Formula	Space group	System	Theory	Remark	Average displacement of first-nearest-neighbor atoms away from the defect site [angstrom]	Maximum host-atom displacement [angstrom]
rhombohedral ordered AlAs<sub>0.4</sub>Sb<sub>0.6</sub>	R3m	neutral arsenic-on-antimony antisite defect (As<sub>Sb</sub>) (site 2 of 3), calculated in a cell of 40 atoms	DFT-r2SCAN	-	-0.133	0.139
rhombohedral NaMo<sub>6</sub>Se<sub>8</sub>	R-3	neutral selenium vacancy defect (v<sub>Se</sub>) (next to 4 Mo), calculated in a cell of 30 atoms	DFT-r2SCAN	-	0.083	0.384
monoclinic HfTa<sub>4</sub>Nb<sub>2</sub>C<sub>7</sub>	C2/m	neutral carbon vacancy defect (v<sub>C</sub>) (next to 2 Nb and 4 Ta), calculated in a cell of 28 atoms	DFT-r2SCAN	-	0.078	0.132
cubic Sc<sub>2</sub>IrCo	Fm-3m	neutral cobalt vacancy defect (v<sub>Co</sub>), calculated in a cell of 32 atoms	DFT-r2SCAN	-	-0.012	0.022
Sn3Ge2Se10	P-1	neutral Ge-on-Sn antisite (site 2 of 2), 30-atom cell	r2SCAN+D3(BJ)	-	-0.112	0.127
rhombohedral NaGeCl<sub>3</sub>	R3c	neutral chlorine vacancy defect (v<sub>Cl</sub>), calculated in a cell of 30 atoms	DFT-r2SCAN	-	-0.323	0.328
tetragonal HfAgZn	I4mm	neutral hafnium vacancy defect (v<sub>Hf</sub>), calculated in a cell of 27 atoms	DFT-PBEsol	-	-0.027	0.132
Pt3Ag2	P1	neutral Ag vacancy (site 3 of 4), 30-atom cell	DFT-r2SCAN	-	-0.050	0.095
CsLiTeCl6	P312	neutral Cl vacancy, 27-atom cell	DFT-r2SCAN	-	0.112	0.542
tetragonal Ga<sub>2</sub>Al<sub>5</sub>Sb<sub>7</sub>	I-4m2	neutral antimony vacancy defect (v<sub>Sb</sub>) (site 1 of 4), calculated in a cell of 28 atoms	DFT-r2SCAN	-	-0.240	1.137
tetragonal Ta<sub>4</sub>NiAl	P4/mcc	neutral tantalum vacancy defect (v<sub>Ta</sub>), calculated in a cell of 24 atoms	DFT-r2SCAN	-	-0.032	0.429
HfSrB2C2	P-3m1, no. 164	neutral V(Hf), 24-atom cell	DFT-r2SCAN	-	-0.050	0.071
tetragonal Nb<sub>2</sub>Rh<sub>2</sub>InSb	I-42d	neutral rhodium-on-antimony antisite defect (Rh<sub>Sb</sub>), calculated in a cell of 24 atoms	DFT-r2SCAN	-	-0.021	0.038
tetragonal RhNiZn<sub>2</sub>	P4/mmm	neutral zinc vacancy defect (v<sub>Zn</sub>), calculated in a cell of 32 atoms	DFT-r2SCAN	-	-0.043	0.066
tetragonal TaNbCo<sub>5</sub>Ni	P4/mmm	neutral nickel vacancy defect (v<sub>Ni</sub>), calculated in a cell of 32 atoms	DFT-r2SCAN	-	-0.022	0.089
hexagonal Co<sub>4</sub>PdNi	P-6m2	neutral palladium vacancy defect (v<sub>Pd</sub>), calculated in a cell of 54 atoms	DFT-PBEsol	-	-0.044	0.059
Sn2Ge2STe3	R3m	neutral Sn vacancy (3-fold site), 32-atom cell	DFT-r2SCAN	-	0.333	0.499
rhombohedral Nb<sub>3</sub>MoS<sub>7</sub>Se	R3m	neutral sulfur vacancy defect (v<sub>S</sub>) (site 1 of 7), calculated in a cell of 36 atoms	r2SCAN+rVV10	-	0.080	0.200
tetragonal Sr<sub>2</sub>IrPt<sub>3</sub>Ga<sub>4</sub>	P-4m2	neutral gallium-on-platinum antisite defect (Ga<sub>Pt</sub>) (4-fold site), calculated in a cell of 30 atoms	DFT-r2SCAN	-	0.016	0.081
tetragonal Ti<sub>2</sub>MnIr<sub>2</sub>CuGa<sub>2</sub>	P-4m2	neutral titanium-on-copper antisite defect (Ti<sub>Cu</sub>), calculated in a cell of 32 atoms	DFT-r2SCAN	-	0.006	0.092
tetragonal YRhPtSi<sub>2</sub>	P4/nmm	neutral platinum-on-yttrium antisite defect (Pt<sub>Y</sub>), calculated in a cell of 40 atoms	DFT-r2SCAN	-	-0.029	0.160
NiAs-type magnesium selenide	-	neutral magnesium vacancy defect (v<sub>Mg</sub>), calculated in a cell of 36 atoms	DFT-r2SCAN	-	0.038	0.157
orthorhombic HgSnSe	Cmme	neutral selenium-on-tin antisite defect (Se<sub>Sn</sub>), calculated in a cell of 24 atoms	rev-vdW-DF2	doubtful: the cell's symmetry or starting geometry may have kept it from a lower structure	0.001	0.542
rhombohedral Mg<sub>5</sub>Ta<sub>3</sub>N<sub>8</sub>	R-3m	neutral magnesium-on-tantalum antisite defect (Mg<sub>Ta</sub>), calculated in a cell of 32 atoms	DFT-r2SCAN	-	0.066	0.143
CsNa2P	Pmmn	neutral P vacancy, 32-atom cell	DFT-r2SCAN	-	0.088	0.231
trigonal LaPtSn	P31m	neutral lanthanum vacancy defect (v<sub>La</sub>), calculated in a cell of 27 atoms	DFT-r2SCAN	-	-0.005	0.150
Hf2Ni9Sn	P4/mmm	neutral Ni vacancy (site 1 of 4), 48-atom cell	DFT-r2SCAN	-	0.000	0.073
tetragonal Y<sub>2</sub>TiPt<sub>3</sub>Al<sub>4</sub>	P-4m2	neutral aluminum vacancy defect (v<sub>Al</sub>) (site 3 of 3), calculated in a cell of 30 atoms	DFT-r2SCAN	-	-0.218	0.556
chalcopyrite copper gallium ditelluride	-	neutral copper vacancy defect (v<sub>Cu</sub>), calculated in a cell of 32 atoms	DFT-r2SCAN	-	-0.109	0.113
trigonal In<sub>5</sub>AlP<sub>5</sub>Sb	P3m1	neutral phosphorus-on-indium antisite defect (P<sub>In</sub>) (site 1 of 5), calculated in a cell of 48 atoms	DFT-r2SCAN	-	-0.122	0.154
tetragonal Hf<sub>12</sub>Al<sub>3</sub>Sn	P4/mmm	neutral tin-on-aluminum antisite defect (Sn<sub>Al</sub>) (site 2 of 2), calculated in a cell of 32 atoms	DFT-r2SCAN	-	0.030	0.051
monoclinic Ti<sub>5</sub>Pt<sub>4</sub>NiGe<sub>5</sub>	Cm	neutral germanium vacancy defect (v<sub>Ge</sub>) (site 2 of 5), calculated in a cell of 45 atoms	DFT-r2SCAN	-	-0.007	0.064